1. BiHfMg2O6 [R3], +1.2% isotropic strain within the (0001) plane: DFT (PBEsol) cell volume per atom 12.1 Å3/atom
2. HfTi5Ga2O2 [Amm2]: DFT (PBEsol) (remark: without LO-TO splitting) ω_max(Γ) 520 cm^-1